crystal	space group	system	theory	remark	result
interstitial H near the interface of amorphous Al2O3 on bixbyite In2O3(001)	-	2.1 Å into the bixbyite In2O3 from interface 1, bonded to 1 O at charge +1, bonded to 1 In at charge -1	r2SCAN meta-GGA	one site in one model; one charge is only metastable; not converged with the cell's size; its depth differs with its charge; the same calculation in HSE06 missed its lab check	transition level above valence band of bixbyite In2O3 (+1/-1) 2.96 eV
fluorinated ZnO(10-10) surface of wurtzite, 11.9 F per nm²	-	Cl atom (bonded to 2 Zn of the surface) of reacted SiMe3Cl (split into C3H9Si (on F) and Cl (on Zn)), θ = 0.75 nm⁻²	r²SCAN ΔSCF on r²SCAN+rVV10 geometries	not checked against measurements; the surface is metastable, as it has a lower form; other products may be lower	core-level Cl 2p3/2 binding-energy shift (relative to Cl bonded to Si in gaseous SiMe3Cl) -0.17 eV; initial-state part of the Cl 2p3/2 shift (relative to Cl bonded to Si in gaseous SiMe3Cl) 1.32 eV; final-state (screening) part of the Cl 2p3/2 shift (relative to Cl bonded to Si in gaseous SiMe3Cl) -1.49 eV
reaction HCOOH* → HCO* + OH* on Ru(10-15) precovered with 1.2 dmpd per nm²	-	1.69 nm² cell, dmpd: 2,4-dimethylpentadienyl	RPBE//rev-vdW-DF2	any barrier to entering the layer is left out	energy of the transition state relative to the gas-phase reactant 0.03 eV
a-InGaZnO (In:Ga:Zn = 2:3:1)	-	O atom (bonded to 3 In and 1 Zn; 3.37 Å from the defect) at an O vacancy holding two H (charge 0; as two H on metals; the missing O was bonded to 1 In and 2 Ga; nearest metals In at 1.9 Å, Ga at 2.0 Å, Ga at 2.5 Å, Ga at 3.2 Å and Ga at 3.6 Å)	LAK on r²SCAN geometries	such values missed their lab check; a learned potential made the glass; includes a lasting rearrangement of the glass	quadrupole coupling C_Q of ¹⁷O 2.61 MHz
H interstitial near the 4H-SiC(11-20)/nitrided SiO2 interface	-	site in a-SiO2 at 4.9 Å from interface no. 2, bound to 1 O in the +1 state and to 1 Si in the -1 state	r2SCAN meta-GGA	one site in one model; a metastable level in HSE06; its depth differs with its charge; the same calculation in HSE06 missed its lab check	transition level above valence band of 4H-SiC (0/-1) 1.21 eV
a 4-atom Pd cluster on bare Si(100), with buckled dimers (p(2×2))	-	lowest form found, unreacted with the surface	rev-vdW-DF2	the same calculation in r2SCAN+rVV10 missed its lab check; an atom lies within the surface; includes the cost of raising sunken adatoms to the surface; the intact adatom is only metastable; rests on an intact structure that is metastable against reacting with the surface; the flat form isn't level	binding energy per atom against isolated adatoms (positive if bound) 0.20 eV
free-standing ZrO2 slab (parent phase: polar orthorhombic Pca21, orientation: (011), cation layers: 10)	-	uncapped clean surfaces, c-axis polar	r²SCAN+rVV10	not checked against measurements; it may have no barrier to the lower form; only metastable; the k-mesh can miss a band edge	electron affinity (from the bulk band edge, polarization's positive face) 1.05 eV; electron affinity (from the bulk band edge, polarization's negative face) 2.99 eV
ZrHfO4	P2_1, No. 4	Zr-site Er, ordered alloy	r²SCAN with HSE06 band edges	this method missed its lab check	highest stable charge 1 e; lowest stable charge -1 e
free-standing rutile (P42/mnm) GeO2(101) slab with 6 cation layers	-	2×1 in-plane cell, 2 excess O bonded as peroxide on each of the two surfaces per 46 Å²	r²SCAN+rVV10	not checked against measurements; the k-mesh can miss a band edge	ionisation energy (mean of both faces) 7.61 eV; electron affinity (mean of both faces) 6.34 eV; calculated band gap (counting any surface states) 1.27 eV
initial intermediate in aqueous-phase Sn–O bond breaking by HF2⁻ in the Sn(OH)3–OSn(OH)3 cluster model of SnO2	-	no further explicit waters, etchant at 1 mol/L, a path on which the metal first binds the new group; at this point: with the bond whole and a new group other than water on the metal	B3LYP-D4/C-PCM	-	Sn-O distance (bond to the leaving group) 1.993 Å; Sn-F distance (new bond) 2.030 Å; angle between the new bond and the bond to the leaving group 90 degrees
ferroelectric orthorhombic HfO2	-	Hf-site In, q = -2, S = 1/2, approximately C1 symmetry	HSE06 hybrid DFT	this charge is never the stable one; the electron may be partly the host's own	net spin on all the Hf atoms 0.13 electrons; net spin on all the In atoms 0.43 electrons; net spin on all the O atoms 0.44 electrons
the reaction CHCHCC* → C2H2* + C2* on Al-terminated Ni2Al3(10-11)	-	-	RPBE//rev-vdW-DF2	-	activation barrier from the adsorbed reactant 1.28 eV